Calculated properties

According to DFT-r2SCAN, Al2Pt8Fe (space group C2/m, monoclinic) has a J_s of 0.29 T and a degree of spin polarisation at the Fermi energy of -16 %.

According to DFT-r2SCAN, SnAgY2 (space group P2_1/m, monoclinic) has a J_s of 0.098 T and a degree of spin polarisation at the Fermi energy of 44 %.

According to r2SCAN+U, ScCo7Ca12O24 (space group C2, monoclinic) has a J_s of 0.14 T.

At the DFT-r2SCAN level, BiSr2BaO6 (space group P2_1/c, monoclinic) shows a J_s of 0.068 T and a degree of spin polarisation at the Fermi energy of -97 %.

At the r2SCAN+U level, MgMnV4O12 (space group C2) shows a J_s of 0.24 T.

According to DFT-r2SCAN, AlCo6Hf5 (space group Immm, orthorhombic) has a J_s of 0.32 T and a degree of spin polarisation at the Fermi energy of 90 %.

At the r2SCAN+rVV10 level, ZrH2Cl3 (space group P6_3/mmc, hexagonal) shows a J_s of 0.010 T and a degree of spin polarisation at the Fermi energy of 9 %.

At the DFT-r2SCAN level, Bi2Ir2Y7 (space group Imm2, orthorhombic) shows a J_s of 0.070 T and a degree of spin polarisation at the Fermi energy of 5 %.

At the DFT-r2SCAN level, Yb2O2Se (space group P-3m1) shows a J_s of 0.25 T and a degree of spin polarisation at the Fermi energy of -84 %.

At the r2SCAN+U level, Am2CeO4 (space group Pbam, orthorhombic) shows a J_s of 1.45 T and a degree of spin polarisation at the Fermi energy of 100 %.

At the r2SCAN+rVV10 level, PuU2Tl3Se6 (space group C2/m, monoclinic) shows a J_s of 0.36 T.

According to r2SCAN+U, MnCrF5 (space group C2/c) has a J_s of 1.03 T.

According to DFT-r2SCAN, Ba12Cu6Al (space group Im-3) has a J_s of 0.020 T and a degree of spin polarisation at the Fermi energy of 1 %.

At the DFT-r2SCAN level, Ag5CsF8 (space group C2/m, monoclinic) shows a J_s of 0.10 T and a degree of spin polarisation at the Fermi energy of -100 %.

According to r2SCAN+rVV10, PuLa3Cs4S8 (space group R-3m, rhombohedral) has a J_s of 0.11 T.

At the DFT-r2SCAN level, Am2O2Cl (space group P-3m1, trigonal) shows a J_s of 1.56 T and a degree of spin polarisation at the Fermi energy of 100 %.